Computed values

We ran r2SCAN meta-GGA on orthorhombic Pt2RhSn2Y3Zn (Amm2) and found that its partial DOS of Y 4d states at EF per eV and Y atom is 0.93, its partial DOS of Rh 4d states at EF per eV and Rh atom is 0.55, its partial DOS of Pt 5d states at EF per eV and Pt atom is 0.17, its partial DOS of Zn 3d states at EF per eV and Zn atom is 0.012, its partial DOS of Sn 5s states at EF per eV and Sn atom is 0.032 and its partial DOS of Sn 5p states at EF per eV and Sn atom is 0.57.

We ran r2SCAN meta-GGA on La12Fe6Zn (Immm) and found that its calculated band gap is 0.00 eV.

When CaPtBi (P63mc) is calculated with r2SCAN meta-GGA, the worst-axis resistivity scaling figure of merit ρ0 × λ is 17.5 ×10⁻¹⁶ Ω m².

We ran r2SCAN meta-GGA on tetragonal Ga2HfNb2 (P4/mbm) and found that its volume-normalized absorption cross section of a small nanosphere in water (400–700 nm) is 13 μm²/μm³ and its volume-normalized absorption cross section of a small nanosphere in water (700–1350 nm) is 6.3 μm²/μm³.

When orthorhombic AgBr4MnNa (Imma) is calculated with r2SCAN+U+rVV10, the E_hull is 49 meV/atom and the mass density is 4.33 g/cm3.

When monoclinic AgBa3Sr6 (P21/m) is calculated with r2SCAN meta-GGA, the E_f is 0.00 eV/atom.

We ran r2SCAN+rVV10 on tetragonal CsH2S2Tl (I4/m) and found that its ab-plane effective electron mass is 0.36 m_0 and its electron effective mass me* along the c direction is 0.29 m_0.

When monoclinic HfNiPZr (P21/m) is calculated with r2SCAN meta-GGA, the P-site Vzz is 0.82 ×10²¹ V/m² and the EFG asymmetry parameter η at the P site is 0.26.

When orthorhombic GeSb2Sc5 (Pnma) is calculated with r2SCAN meta-GGA, the antimony 5s occupation number per atom is 1.6, the mean energy of the filled antimony 5s states measured from the Fermi level is -10.09 eV, the antimony 5p occupation number per atom is 4.0 and the mean energy of the filled antimony 5p states measured from the Fermi level is -3.32 eV.

When Sr2ZnRuO6 (C2/m) is calculated with HSE06 hybrid DFT, the calculated minimum direct energy gap is 1.00 eV.

We ran r2SCAN+rVV10 on monoclinic Br4GaK2Na (P2/m) and found that its volume per atom is 31.4 Å³/atom.

When orthorhombic Co5P3Pr (Pnma) is calculated with r2SCAN meta-GGA, the total mag. moment w/o 4f contribution is 0.00 μB per formula unit.

We ran r2SCAN+rVV10 on triclinic C4H14N2O7S2Zn (P-1) and found that its effective hole mass mh parallel to [1−10] is 1.9 m_0 and its effective mass of holes in a direction inclined at 5° to [110] is 33 m_0.

We ran r2SCAN meta-GGA on monoclinic CoIrSi2V2 (Pm) and found that its electron effective mass at 25° from [10−1] is 0.43 m_0 and its effective mass of electrons in the plane perpendicular to that direction is 0.44 m_0.

When Ba2Pd5P4 (Fmmm) is calculated with r2SCAN meta-GGA, the average QTAIM charge of Ba is 1.33 e, the average QTAIM charge of Pd is -0.19 e and the average QTAIM charge of P is -0.42 e.

We ran HSE06 hybrid DFT on BaSmCuO2(BO3) (P4bm) (remark: 4f levels left out) and found that its calculated band gap is 2.88 eV.